Q: What does r²SCAN-D4//ωB97X-D3(BJ) give for the gas-phase dissociative ionization e⁻ + AlH3(PMe3) → AlH2(PMe3)⁺ + H + 2 e⁻ (remark: not checked against measurements)?
A: The thermochemical threshold at 0 K is 8.83 eV.